Relaxed structures from a DFT study of the aqueous equilibrium [Hf(OH)4(H2O)2] + C5H9NO4 ⇌ [Hf(C5H7NO4)(OH)2(H2O)2] + 2 H2O; ligand, in any protonation state: L-glutamate

They can include metastable forms and fragments. Learned potentials proposed many of the starting structures.

A dissolved species (5 C, 13 H, 1 Hf, 1 N and 8 O atoms, singlet), relaxed in B3LYP-D4 in a continuum of water:
28
pbc="F F F"
Hf 0.404 1.501 -0.088
N 0.593 -0.719 -1.031
C -0.706 -1.344 -1.36
C -1.19 -2.315 -0.268
C -1.586 -1.715 1.099
C -0.465 -0.895 1.704
O -0.507 0.383 1.464
O 0.478 -1.418 2.314
C -1.705 -0.217 -1.649
O -1.316 0.973 -1.325
O -2.802 -0.469 -2.157
H 1.182 -1.371 -0.507
H 1.104 -0.538 -1.899
H -0.618 -1.932 -2.287
H -2.064 -2.851 -0.665
H -0.397 -3.066 -0.125
H -1.829 -2.547 1.776
H -2.476 -1.08 0.989
O 1.24 2.839 1.585
O 2.224 0.472 1.027
O 1.779 1.969 -1.467
O -0.629 3.257 -0.142
H 1.114 3.797 1.491
H 2.155 2.687 1.875
H 2.953 0.113 0.497
H 1.925 -0.249 1.624
H 2.543 1.454 -1.758
H -1.404 3.282 -0.719

A dissolved species (5 C, 11 H, 1 Hf, 1 N and 7 O atoms, singlet), relaxed in B3LYP-D4 in a continuum of water:
25
pbc="F F F"
Hf 1.685 0.09 0.575
N 0.216 0.042 -1.319
C -0.926 0.968 -1.138
C -2.184 0.264 -0.597
C -2.163 -0.225 0.865
C -1.175 -1.347 1.143
O 0.057 -0.99 1.36
O -1.532 -2.529 1.162
C -0.497 2.112 -0.208
O 0.553 1.882 0.523
O -1.145 3.156 -0.158
H -0.117 -0.892 -1.572
H 0.782 0.354 -2.113
H -1.201 1.421 -2.102
H -3.016 0.976 -0.693
H -2.413 -0.577 -1.272
H -1.939 0.616 1.539
H -3.169 -0.594 1.108
O 3.168 0.67 -0.597
O 2.52 0.434 2.356
O 2.281 -1.991 0.014
H 2.096 0.458 3.224
H 2.9 -2.183 -0.709
H 3.554 0.626 -1.479
H 1.668 -2.74 0.089

A dissolved species (5 C, 13 H, 1 Hf, 1 N and 8 O atoms, singlet), relaxed in B3LYP-D4 in a continuum of water:
28
pbc="F F F"
Hf -0.554 0.202 2.295
N 1.857 -0.203 -1.501
C 0.797 0.804 -1.838
C -0.38 0.111 -2.561
C -1.509 -0.43 -1.662
C -1.036 -1.213 -0.451
O -1.553 -0.907 0.686
O -0.133 -2.072 -0.565
C 0.345 1.545 -0.569
O 0.579 0.94 0.538
O -0.243 2.622 -0.697
H 2.594 0.2 -0.908
H 1.452 -1.02 -1.011
H 1.269 1.528 -2.515
H -0.825 0.843 -3.249
H 0.038 -0.69 -3.19
H -2.147 0.391 -1.311
H -2.145 -1.099 -2.266
O -1.747 1.82 2.14
O 0.96 0.871 3.457
O -1.618 -0.68 3.739
O 0.777 -1.676 1.969
H 2.302 -0.55 -2.361
H -1.587 2.453 1.424
H 1.722 1.349 3.103
H -1.557 -1.534 4.185
H 1.737 -1.554 2.048
H 0.607 -2.053 1.068

A dissolved species (5 C, 15 H, 1 Hf, 1 N and 9 O atoms, singlet), relaxed in B3LYP-D4 in a continuum of water:
31
pbc="F F F"
Hf -0.815 -0.068 -0.928
N 1.304 0.814 -0.164
C 2.217 -0.201 0.4
C 2.175 -0.253 1.938
C 0.903 -0.833 2.582
C -0.344 0.011 2.372
O -0.927 -0.067 1.221
O -0.775 0.737 3.28
C 1.85 -1.571 -0.175
O 0.657 -1.681 -0.643
O 2.665 -2.503 -0.13
H 1.738 1.238 -0.987
H 1.169 1.582 0.497
H 3.255 0.02 0.109
H 3.024 -0.871 2.265
H 2.362 0.764 2.32
H 0.711 -1.845 2.192
H 1.076 -0.918 3.663
O -1.944 -1.754 -1.166
O -0.936 2.255 -0.83
O -2.32 0.588 -2.701
O -2.999 0.679 -0.15
O 0.178 0.12 -2.722
H -1.749 0.473 -3.481
H -2.987 0.464 0.798
H 1.107 -0.135 -2.797
H -0.438 2.753 -1.499
H -1.477 -2.594 -1.058
H -3.775 0.228 -0.519
H -3.06 -0.029 -2.826
H -1.846 2.594 -0.86

A dissolved species with 12 outer waters (5 C, 37 H, 1 Hf, 1 N and 20 O atoms, singlet), relaxed in B3LYP-D4 in a continuum of water:
64
pbc="F F F"
Hf 0.158 -0.041 -0.126
N -0.215 -2.316 -0.754
C -1.63 -2.686 -0.936
C -2.26 -3.301 0.328
C -2.443 -2.379 1.552
C -1.133 -1.927 2.166
O -0.594 -0.857 1.682
O -0.594 -2.58 3.077
C -2.373 -1.426 -1.371
O -1.771 -0.317 -1.157
O -3.507 -1.503 -1.878
H 0.256 -2.972 -0.127
H 0.281 -2.393 -1.652
H -1.735 -3.429 -1.741
H -3.252 -3.679 0.045
H -1.657 -4.179 0.608
H -3.002 -2.941 2.313
H -3.034 -1.493 1.275
O 1.489 1.256 1.09
O 2.031 -1.267 0.272
O 1.075 0.357 -1.909
O -0.85 1.776 0.078
H 1.373 2.238 1.111
H 2.169 0.971 1.758
H 2.925 -0.831 0.191
H 2.043 -1.693 1.169
H 0.684 1.082 -2.452
H -1.664 1.822 -0.444
O 2.028 4.03 -1.738
H 1.626 4.091 -0.844
H 2.63 3.253 -1.683
O 1.364 -1.896 -3.392
H 1.326 -1.032 -2.905
H 2.276 -2.203 -3.281
O -1.726 2.116 2.655
H -1.448 1.331 3.15
H -1.416 1.949 1.727
O 4.443 -0.088 0.238
H 4.21 0.636 -0.391
H 4.312 0.275 1.134
O 2.085 -2.158 2.835
H 2.547 -2.978 3.066
H 1.126 -2.31 3.044
O 0.728 3.823 0.719
H -0.006 3.229 0.409
H 0.407 4.201 1.57
O 0.197 2.625 -3.262
H 0.789 3.215 -2.732
H -0.702 2.866 -2.991
O 3.468 1.617 -1.685
H 3.953 1.507 -2.517
H 2.628 1.091 -1.796
O 3.288 0.323 2.83
H 2.9 -0.566 3.006
H 3.364 0.762 3.691
O -4.707 0.964 -2.291
H -4.025 1.619 -2.08
H -4.259 0.096 -2.148
O -0.335 4.414 3.21
H -0.884 3.596 3.103
H -0.973 5.14 3.281
O -4.703 -3.929 -2.466
H -5.021 -3.827 -3.375
H -4.259 -3.073 -2.261

A dissolved species with 12 outer waters (5 C, 37 H, 1 Hf, 1 N and 20 O atoms, singlet), relaxed in B3LYP-D4 in a continuum of water:
64
pbc="F F F"
Hf -0.558 0.416 0.259
N -0.389 -1.67 -0.971
C -1.685 -2.284 -1.318
C -2.108 -3.382 -0.325
C -2.461 -2.939 1.11
C -1.323 -2.197 1.776
O -1.365 -0.903 1.718
O -0.359 -2.796 2.287
C -2.711 -1.156 -1.415
O -2.347 -0.021 -0.937
O -3.823 -1.366 -1.926
H 0.243 -2.373 -0.578
H 0.069 -1.357 -1.83
H -1.632 -2.758 -2.311
H -2.99 -3.887 -0.745
H -1.3 -4.13 -0.295
H -2.69 -3.84 1.696
H -3.35 -2.293 1.101
O 0.46 1.606 1.891
O 1.314 -0.678 1.034
O 0.666 1.095 -1.244
O -1.677 2.122 0.432
H 0.245 2.575 1.94
H 1.438 1.518 2.004
H 2.021 -1.065 0.439
H 1.079 -1.38 1.669
H 0.274 1.862 -1.713
H -2.633 2.148 0.205
O 2.825 2.574 -0.522
H 2.085 1.966 -0.794
H 3.521 2.461 -1.186
O 1.291 4.848 -0.437
H 1.965 4.127 -0.488
H 1.762 5.675 -0.618
O -5.533 0.756 -1.896
H -4.904 -0.011 -1.937
H -5.515 1.143 -2.785
O -4.411 2.418 -0.018
H -4.602 3.33 -0.281
H -4.821 1.856 -0.723
O -0.754 3.531 -1.867
H -0.064 4.11 -1.478
H -1.176 3.121 -1.08
O 1.664 -3.963 0.297
H 1.109 -3.627 1.022
H 2.271 -3.226 0.078
O 3.239 -1.719 -0.441
H 3.084 -1.241 -1.294
H 3.971 -1.252 0.032
O -0.426 4.151 1.674
H 0.175 4.508 0.984
H -1.054 3.57 1.173
O 3.229 1.638 1.968
H 3.58 2.313 2.568
H 3.191 2.066 1.072
O 4.982 -0.386 1.197
H 5.761 0.054 0.822
H 4.41 0.346 1.528
O 2.424 -0.384 -2.671
H 3.042 0.213 -3.118
H 1.773 0.207 -2.207
O -0.48 -5.572 2.592
H -0.444 -4.597 2.472
H 0.423 -5.871 2.409

A dissolved species with 12 outer waters (5 C, 37 H, 1 Hf, 1 N and 20 O atoms, singlet), relaxed in B3LYP-D4 in a continuum of water:
64
pbc="F F F"
Hf -0.702 0.594 0.853
N 1.326 -1.259 -2.022
C 0.635 -0.347 -2.978
C -0.669 -0.945 -3.541
C -1.913 -0.882 -2.635
C -1.783 -1.632 -1.322
O -1.772 -0.949 -0.239
O -1.677 -2.881 -1.325
C 0.365 1.007 -2.312
O 0.308 1.022 -1.04
O 0.172 1.995 -3.039
H 2.323 -0.975 -1.882
H 0.924 -1.228 -1.069
H 1.327 -0.19 -3.815
H -0.902 -0.385 -4.457
H -0.468 -1.981 -3.851
H -2.183 0.162 -2.426
H -2.748 -1.337 -3.19
O -2.061 2.036 0.428
O 0.719 1.776 1.701
O -1.513 -0.042 2.584
O 0.768 -1.149 0.887
H 1.285 -2.251 -2.335
H -1.783 2.751 -0.185
H 0.932 2.639 1.277
H -1.751 -0.979 2.772
H 1.729 -1.11 1.138
H 0.434 -2.077 1.002
O 0.219 0.094 4.732
H -0.392 0.126 3.952
H 1.091 0.358 4.371
O -0.082 -2.548 5.29
H 0.737 -3.023 5.085
H 0.123 -1.591 5.118
O 3.837 -0.301 -1.193
H 4.658 -0.735 -1.467
H 3.761 -0.48 -0.227
O -0.426 -3.552 0.99
H 0.048 -4.392 0.899
H -0.935 -3.422 0.147
O -2.077 6.096 -2.623
H -1.414 6.727 -2.946
H -2.578 5.846 -3.416
O 0.61 -4.003 -2.544
H -0.259 -3.734 -2.176
H 0.973 -4.623 -1.894
O 2.559 0.911 3.34
H 1.89 1.328 2.709
H 3.105 1.638 3.674
O -1.928 -2.745 3.201
H -1.428 -3.123 2.444
H -1.288 -2.757 3.951
O -0.927 3.914 -1.348
H -1.322 4.674 -1.834
H -0.553 3.305 -2.027
O 3.358 -0.868 1.496
H 3.233 -0.207 2.228
H 3.805 -1.631 1.893
O 1.113 4.249 0.446
H 0.395 4.192 -0.234
H 1.935 4.299 -0.064
O -4.465 1.202 -0.53
H -5.102 1.878 -0.259
H -3.595 1.515 -0.165

A dissolved species with 12 outer waters (5 C, 37 H, 1 Hf, 1 N and 20 O atoms, singlet), relaxed in B3LYP-D4 in a continuum of water:
64
pbc="F F F"
Hf -1.581 -0.551 0.56
N 0.967 -0.663 -2.973
C -0.12 0.238 -3.459
C -1.203 -0.56 -4.219
C -2.332 -1.156 -3.357
C -1.865 -1.988 -2.175
O -2.425 -1.757 -1.033
O -0.944 -2.817 -2.307
C -0.72 1.027 -2.289
O -0.679 0.453 -1.152
O -1.224 2.138 -2.511
H 1.535 -0.224 -2.208
H 0.593 -1.554 -2.619
H 0.352 0.951 -4.147
H -1.667 0.116 -4.951
H -0.695 -1.348 -4.796
H -2.994 -0.362 -2.984
H -2.948 -1.811 -3.996
O -3.164 0.72 0.565
O -0.199 0.497 1.635
O -2.244 -1.587 2.163
O 0.006 -2.151 0.241
H 1.634 -0.875 -3.75
H -3.702 0.893 -0.22
H 0.4 1.153 1.216
H -1.634 -2.173 2.666
H 0.97 -1.995 0.426
H -0.082 -2.633 -0.609
O 4.419 0.602 -3.019
H 3.84 0.56 -2.219
H 5.287 0.289 -2.725
O 3.048 -0.888 -4.868
H 3.44 -1.769 -4.959
H 3.645 -0.4 -4.246
O 2.617 0.436 -0.965
H 2.201 1.21 -0.517
H 2.672 -0.265 -0.277
O -0.36 -2.992 3.69
H 0.01 -3.768 3.243
H 0.327 -2.285 3.584
O -0.821 3.804 -0.288
H -1.45 3.591 0.444
H -1.099 3.239 -1.044
O -1.095 1.76 3.858
H -0.743 1.311 3.045
H -1.854 1.182 4.11
O 2.55 -1.596 0.932
H 2.364 -1.359 1.873
H 3.202 -2.313 0.954
O 1.366 -0.904 3.283
H 1.445 -0.333 4.08
H 0.763 -0.382 2.681
O -2.576 3.116 1.752
H -2.074 2.836 2.545
H -2.85 2.258 1.34
O 1.048 0.904 5.39
H 0.272 1.291 4.911
H 1.682 1.632 5.469
O 1.393 2.454 0.441
H 0.622 3.022 0.16
H 1.937 3.006 1.021
O -3.194 -0.025 4.181
H -3.184 -0.577 4.977
H -2.886 -0.623 3.448
